When a surface Ru atom (bonded to 2 H and 9 Ru; 1.2 Å below the adsorbate-free surface's top heavy atom) beside intact adsorbed H2 on Ru(0001), with a quarter layer of O in hcp hollows (2×2) (coverage 0.99 per nm²) is calculated with r²SCAN on r²SCAN+rVV10 geometries (remark: partly dissociated, with a bond stretched by over 18%), the ground-state q_Bader(Ru) is 0.01 e and the Bader charge of Ru with the core hole (hole charge included) is -0.29 e.

When a surface Ru atom (bonded to 6 Al and 4 Ru, and to O of the adsorbate; level with the adsorbate-free surface's top heavy atom; one of 4 alike) beside reacted O2 (split into 2 × O (on Al and Ru)) on bare RuAl (110) substrate (coverage 1.00 per nm²) is calculated with r²SCAN on r²SCAN+rVV10 geometries (remark: other products may be lower), the ground-state q_Bader(Ru) is -1.46 e and the Bader charge of Ru with the core hole (hole charge included) is -1.35 e.